First-principles data

the reaction Mo(CH2CHCH)Cp(CO)2* → MoCp(CO)2* + CH2CHCH* on Mo(110) was studied in harmonic transition-state theory on rev-vdW-DF2 (remark: this method missed its lab check on barriers), where its log10 of the rate constant of the forward reaction in s⁻¹ at 200 °C equals 8.9, its log10 of the rate constant of the forward reaction in s⁻¹ at 300 °C equals 9.7, its log10 of the rate constant of the forward reaction in s⁻¹ at 400 °C equals 10.3 and its log10 of the reverse rate constant in s⁻¹ at 300 °C, per site at unit coverages equals 4.0.
the reaction SiBr2Cl* → SiBr2* + Cl* on Si-terminated tetragonal MoSi2(112) was studied in harmonic transition-state theory on RPBE//rev-vdW-DF2 (remark: the saddle has no imaginary mode on a rigid slab), where its log10 of the rate constant of the forward reaction in s⁻¹ at 200 °C equals 6.8, its log10 of the rate constant of the forward reaction in s⁻¹ at 300 °C equals 7.8, its log10 of the rate constant of the forward reaction in s⁻¹ at 400 °C equals 8.5 and its log10 of the reverse rate constant in s⁻¹ at 300 °C, per site at unit coverages equals 5.8.
Within harmonic transition-state theory on RPBE//rev-vdW-DF2, the reaction Ru(C6H6)(chd)* → Ru(cyclo[CCHCHCHCHCH])(chd)* + H* on Ru(0001) (chd: 1,3-cyclohexadiene) (remark: the reactant is unbound in this method, so this means little) is found to have a log10 of the rate constant of the forward reaction in s⁻¹ at 200 °C of 8.4, a log10 of the rate constant of the forward reaction in s⁻¹ at 300 °C of 9.2 and a log10 of the rate constant of the forward reaction in s⁻¹ at 400 °C of 9.8.
Within harmonic transition-state theory on optB88-vdW//rev-vdW-DF2, NH2* + O* → NH* + OH* on CoSi2(110) (Co/Si termination) (remark: the same calculation in rev-vdW-DF2 missed its lab check on barriers) is found to have a log10 of the forward rate coefficient in s⁻¹ per surface site at 200 °C, for unit coverages of the reactants of 6.5, a log10 of the forward rate coefficient in s⁻¹ per surface site at 300 °C, for unit coverages of the reactants of 7.6, a log10 of the forward rate coefficient in s⁻¹ per surface site at 400 °C, for unit coverages of the reactants of 8.3 and a log10 of the reverse rate constant in s⁻¹ at 300 °C, per site at unit coverages of 12.6.
the surface reaction Al(N(CH3)2)(CH3)(ads) → Al(N(CH3)2)(ads) + CH3(ads) on the Al termination of Al3Ta(110) was studied in harmonic transition-state theory on r2SCAN+rVV10//rev-vdW-DF2 (remark: the same calculation in rev-vdW-DF2 missed its lab check on barriers), where its log10 of the rate constant of the forward reaction in s⁻¹ at 200 °C equals -0.1, its log10 of the rate constant of the forward reaction in s⁻¹ at 300 °C equals 2.0, its log10 of the rate constant of the forward reaction in s⁻¹ at 400 °C equals 3.5 and its log10 of the reverse rate constant in s⁻¹ at 300 °C, per site at unit coverages equals 10.8.
Within harmonic transition-state theory on rev-vdW-DF2, Rh(C2H4)2(acac)(ads) → Rh(C2H4)2(ads) + acac(ads) on Rh(111) (acac: acetylacetonate) (remark: this method missed its lab check on barriers; it probably has a faster way to split) is found to have a log10 of the rate constant of the forward reaction in s⁻¹ at 200 °C of 9.1, a log10 of the rate constant of the forward reaction in s⁻¹ at 300 °C of 9.9, a log10 of the rate constant of the forward reaction in s⁻¹ at 400 °C of 10.5, a log10 of the reverse rate constant in s⁻¹ at 300 °C, per site at unit coverages of 7.8 and a log10 of the reactive sticking probability at 300 °C of 0.0.
Within harmonic transition-state theory on r2SCAN+rVV10//rev-vdW-DF2, the reaction Ti(NH3)Br* → TiBr* + NH3* on N/Ti-terminated TiN(100) (remark: the same calculation in rev-vdW-DF2 missed its lab check on barriers) is found to have a log10 of the rate constant of the forward reaction in s⁻¹ at 200 °C of 7.8, a log10 of the rate constant of the forward reaction in s⁻¹ at 300 °C of 8.7 and a log10 of the rate constant of the forward reaction in s⁻¹ at 400 °C of 9.2.
the reaction H2O* + F* → HF* + OH* on Si-terminated tetragonal WSi2(112) was studied in harmonic transition-state theory on RPBE//rev-vdW-DF2 (remark: the surface itself rearranges), where its log10 of the forward rate coefficient in s⁻¹ per surface site at 200 °C, for unit coverages of the reactants equals 5.0, its log10 of the forward rate coefficient in s⁻¹ per surface site at 300 °C, for unit coverages of the reactants equals 6.1, its log10 of the forward rate coefficient in s⁻¹ per surface site at 400 °C, for unit coverages of the reactants equals 6.8 and its log10 of the reverse rate constant in s⁻¹ at 300 °C, per site at unit coverages equals 9.1.